Simulation summary

| compound | space group | system | theory | mean lattice thermal conductivity at 300 K by the Boltzmann equation in r2SCAN [W/(m K)] | lattice thermal conductivity in its worst direction at 300 K by the Boltzmann equation in r2SCAN [W/(m K)] | ratio of the best direction's lattice thermal conductivity to the worst's at 300 K by the Boltzmann equation in r2SCAN | mean width of the phonons, as a share of their frequency, at 300 K by the Boltzmann equation in r2SCAN [%] | share of the lattice thermal conductivity that is tunnelling between modes at 300 K by the Boltzmann equation in r2SCAN [%] |
|---|---|---|---|---|---|---|---|---|
| Ag3AuSb4Te4 | Pc | temperature: 300 | Boltzmann equation in r2SCAN+rVV10 | 1.25 | 0.78 | 2.04 | 1.97 | 8.73 |